Calculated properties

According to r2SCAN+U, TiMn₂O₆ (P4₂/mnm) has a mean atomic volume of 9.7 Å³ per atom.
At the r2SCAN+U level, Ni₃O₄ (Imma) shows an E_form of -1.01 eV atom⁻¹.
At the r2SCAN+rVV10 level, Al₂CuSiTe₆ (C2) shows a mass density of 4.97 g/cc, an energy relative to competing phases of 20 meV/atom and a cohesive energy per atom of 3.45 eV atom⁻¹.
At the r2SCAN+U level, HfScMnCu₃O₆ (P6₃22) (remark: the magnetic order is undecided) shows a net spin moment of 0.00 μB/atom.
According to DFT-r2SCAN, a (101̄1) slab of BaNaP (P6₃/mmc) (remark: perhaps lowered by a distortion) has a surface energy σ of 0.48 J m⁻².
At the DFT-r2SCAN level, SiB₅C (C2/m) shows a net spin moment of 0.00 μB/atom.
At the DFT-r2SCAN level, CaZnHf2N4 (C2/m) shows a mass density of 8.45 g/cc, an energy relative to competing phases of 44 meV/atom and a cohesive energy per atom of 5.88 eV atom⁻¹.
According to r2SCAN+U+rVV10, SnCoNiO₅ (P1̄) has a max. atomic moment of 1.10 Bohr magnetons, a spontaneous magnetization of 0.00 T and a lowest energy among non-FM spin configurations, referenced to FM of -7 meV per magnetic atom.
At the DFT-r2SCAN level, MoWN₄ (P6₃/mmc) shows a net spin moment of 0.00 μB/atom.
According to r2SCAN+U, BaNi(SeO3)2 (R-3) has a spin-spiral stabilization energy relative to the most stable collinear configuration of 0.6 meV per magnetic atom, a spin-spiral rotation angle per unit length of 228 ° per nm, a spin-spiral period of 16 angstrom and a spin-spiral turn angle between the closest neighbors that turn, measured from collinear alignment of 60 °.
According to DFT-HSE06, BeSiO₃ (C2/m) has a calculated bandgap energy of 7.75 eV.
At the r2SCAN+rVV10 level, Sn2BiF (P-62c) (remark: without spin-orbit coupling) shows a calculated bandgap energy of 0.05 eV.
At the DFT-r2SCAN level, BiPO4 (C2/c) shows a mass density of 7.13 g/cc, an energy relative to competing phases of 44 meV/atom and a cohesive energy per atom of 4.88 eV atom⁻¹. In the lab, BiPO4 (P21/m) shows a density of 6.323 g/cm³.
At the r2SCAN+rVV10 level, MgPNS₂ (I4₁cd) shows a mean atomic volume of 17.6 Å³ per atom.
According to r2SCAN+U, CuCl₂ (I4₁/a) has an E_form of -0.72 eV atom⁻¹. Experimentally, CuCl2 (C2/m) has a formation enthalpy of -220.1 kJ/mol (298 K).
According to DFT-r2SCAN, Sn₃InMgCs₃ (P2₁2₁2₁) has a calculated bandgap energy of 1.10 eV.